First-principles data

## adsorbate-free Ru(0001), band of the skeletal bend at C bonded to two C, O and Ru (mixed with the skeletal bend at C bonded to two C and O; the 3rd highest in wavenumber of 4 such; one mode per cell) at the reacting site after the step Cu(acac)2 → Cu(acac)* + acac*, 1.0 nm² cell
r2SCAN+rVV10 results
remark: the product may have lower forms
contrib. of named motion to band: 26 %

## wurtzite AlN (space group #186), Y–N complex (Y<sub>Al</sub>–N<sub>i</sub>), charge +1, spin 1, about C1 symmetry
DD-PBE0 on HSE06 geometries results
net spin magnetization summed over all Al sites: 0.12 electrons
net spin magnetization summed over all N sites: 1.83 electrons
net spin magnetization summed over all Y sites: 0.05 electrons

## SnO<sub>2</sub> in the amorphous state, reaction Sn-O + NH3 → Sn-NH2 + H-O of one molecule with one Sn-O bond, at one 2.12 Å bond picked as typical, with the attacked Sn bonded to 6 O, and the leaving O to 4 Sn at angles of 95°, 100° and 117° to the bond
r2SCAN+rVV10 results
remark: a learned potential made the glass; other bonds change too
zero-point contribution to the precursor-state energy (referenced to the gas-phase molecule and pristine glass): 0.18 eV
ZPE correction to the barrier measured from the separated reactants (free gas and empty glass): 0.07 eV
zero-point energy correction to the reaction energy (relative to the free gas and the empty glass): 0.18 eV

## La<sub>2</sub>O<sub>3</sub> (0001) (hexagonal, hydroxylated, 10.0 OH/nm²), reaction O-H* + InMe3 → O-InMe2* + CH4 (first ligand exchange), 1.20 nm² cell
transition-state theory on rev-vdW-DF2//r2SCAN+rVV10 results
remark: r2SCAN+rVV10 missed its lab check on barriers
lg(k/s⁻¹), adsorbed state → TS, at 400 °C: 7.0